DFT results

corundum-type Ga2O3 | HISS | calculated band gap Eg: 5.79 eV; vs measured: band gap 5.1 eV (α, corundum)
CaLa2SbN [P4/mmm, tetragonal] | r2SCAN+SOC | DOS within ~0.2 eV of EF: 0.619 states/eV per atom